monoclinic Pb2Mn2STe3 in C2/m by DFT-LDA (remark: not the ground state; doubtful: it includes the strain energy of another functional's geometry) → formation energy -0.02 eV/atom
triclinic CdHgGe2P3As in P1 by r2SCAN meta-GGA → median optical transition energy 3.409 eV